DFT results

transition-state theory on r²SCAN+rVV10 predicts that Hf(NO3)4 adsorbed on a full inhibitor layer of bis(dimethylamino)dimethylsilane (bound by SiMe2(NMe2)2 + H* → SiC4H12N* + C2H7N; 2.1 per nm²) on amorphous SiO2 with 4.1×10¹⁴ OH/cm² (1.45 nm² slab cell, gas phase at 10 Pa) (remark: not checked against measurements; one patch of a glass that a learned potential made; the slab has a lower form; with estimated vibrations) has a log10 of the equilibrium fractional coverage by the intact molecule, ignoring reactions (250 °C) of -9.4.